Calculated properties

[HSE06] Ag2HgSiO4 in I-4: theoretical least direct gap = 1.49 eV, theoretical band gap with spin-orbit coupling = 0.92 eV
[HSE06] Cu2SrGeSe4 in I222, no. 23: theoretical least direct gap = 0.60 eV